Calculated properties

formula; symmetry; method; result
BaRhO6I; No. 149; MACE-MPA-0+D3(BJ) (machine-learned potential); "G_VRH 34.18 GPa; modulus of elasticity (Hill average) 90.09 GPa; elastic modulus C11 145.6 GPa; elastic modulus C12 68.52 GPa; elastic modulus C13 48.75 GPa; elastic modulus C33 125.1 GPa"
TiCd2; No. 129; PET-MAD-S 1.6 (machine-learned potential); "G_VRH 17.62 GPa; modulus of elasticity (Hill average) 48.87 GPa; elastic modulus C11 135.2 GPa; elastic modulus C12 38.20 GPa; elastic modulus C13 53.41 GPa; elastic modulus C33 92.17 GPa"
K2CdF6; No. 225; LDA; "G_VRH 8.37 GPa; modulus of elasticity (Hill average) 23.53 GPa; elastic modulus C11 50.18 GPa; elastic modulus C12 36.77 GPa; elastic modulus C44 9.72 GPa; VRH Poisson's ratio 0.405"
NaGeAs; No. 160; PET-OMat-S (machine-learned potential); "G_VRH 20.35 GPa; modulus of elasticity (Hill average) 50.70 GPa; elastic modulus C11 80.90 GPa; elastic modulus C12 19.70 GPa; elastic modulus C13 14.43 GPa; elastic modulus C33 49.50 GPa"